Computed values

Ti4GeSbN2 in P-6m2 by r2SCAN → interband ε2 (0.5 eV) 38, interband ε2 (0.75 eV) 44, interband ε2 (1 eV) 45, interband ε2 (1.25 eV) 27, interband ε2 (1.5 eV) 22, interband ε2 (2 eV) 19
Zr5TaSi4 in P4/m by r2SCAN → interband ε2 (3 eV) 14, interband ε2 (5 eV) 11
Ca2Y2Pt3 in R-3m by r2SCAN → interband ε2 (3 eV) 4.9, interband ε2 (5 eV) 9.2
Ti5NbN6 in C2/m by r2SCAN → interband ε2 (3 eV) 2.0, interband ε2 (5 eV) 5.3
La3Cu4Si4 in Immm by r2SCAN → interband ε2 (0.5 eV) 42, interband ε2 (0.75 eV) 38, interband ε2 (1 eV) 25, interband ε2 (1.25 eV) 20, interband ε2 (1.5 eV) 17, interband ε2 (2 eV) 14
Ca2Ni2Si in C2/c by r2SCAN → interband ε2 (0.5 eV) 40, interband ε2 (0.75 eV) 30, interband ε2 (1 eV) 22, interband ε2 (1.25 eV) 20, interband ε2 (1.5 eV) 22, interband ε2 (2 eV) 15
Ag2SnSbS4 in Pmn21 by r2SCAN+rVV10 → interband ε2 (3 eV) 11, interband ε2 (5 eV) 10
LuMo6Se8 in R-3 by r2SCAN → interband ε2 (3 eV) 13, interband ε2 (5 eV) 13
Y2PtS in R-3m by r2SCAN → interband ε2 (0.5 eV) 35, interband ε2 (0.75 eV) 25, interband ε2 (1 eV) 15, interband ε2 (1.25 eV) 11, interband ε2 (1.5 eV) 9.6, interband ε2 (2 eV) 6.1
NpFe2Si2 in I4/mmm by r2SCAN → interband ε2 (0.5 eV) 61, interband ε2 (0.75 eV) 46, interband ε2 (1 eV) 35, interband ε2 (1.25 eV) 25, interband ε2 (1.5 eV) 23, interband ε2 (2 eV) 17
PtZnGa in P4_2/mmc by r2SCAN → interband ε2 (0.5 eV) 43, interband ε2 (0.75 eV) 48, interband ε2 (1 eV) 49, interband ε2 (1.25 eV) 33, interband ε2 (1.5 eV) 21, interband ε2 (2 eV) 11
ordered Ag3In0.2Ga0.8 in P4/mmm by r2SCAN → interband ε2 (0.5 eV) 47, interband ε2 (0.75 eV) 26, interband ε2 (1 eV) 34, interband ε2 (1.25 eV) 25, interband ε2 (1.5 eV) 12, interband ε2 (2 eV) 4.6
Hf6Ga2Al in P-62m by r2SCAN → interband ε2 (0.5 eV) 43, interband ε2 (0.75 eV) 35, interband ε2 (1 eV) 25, interband ε2 (1.25 eV) 25, interband ε2 (1.5 eV) 25, interband ε2 (2 eV) 20
CaPd2Al in P63/mmc by r2SCAN → interband ε2 (0.5 eV) 85, interband ε2 (0.75 eV) 27, interband ε2 (1 eV) 9.3, interband ε2 (1.25 eV) 4.6, interband ε2 (1.5 eV) 3.4, interband ε2 (2 eV) 3.8
W4Mo5Cr in P4/mmm by r2SCAN → interband ε2 (0.5 eV) 35, interband ε2 (0.75 eV) 29, interband ε2 (1 eV) 23, interband ε2 (1.25 eV) 21, interband ε2 (1.5 eV) 26, interband ε2 (2 eV) 29
Mg3Au2Ga in Immm by r2SCAN → interband ε2 (0.5 eV) 64, interband ε2 (0.75 eV) 39, interband ε2 (1 eV) 33, interband ε2 (1.25 eV) 31, interband ε2 (1.5 eV) 30, interband ε2 (2 eV) 18